First-principles data

At the r2SCAN level, Cu self-diffusion along the coincidence interface of Cu(111) with O-terminated α-Al2O3(0001) (13:4 heterointerface supercell, azimuthal angle 13.9°, misfit strain of -4.2% and -4.2% accommodated in Al2O3) (remark: this method missed its lab check; an idealized interface; may depend on the cell's width; not relaxed in its magnetic state) shows a vacancy migration barrier along [-101] (Cu vacancy) of 0.53 eV and a vacancy migration barrier along [1-21] (Cu vacancy) of 0.53 eV.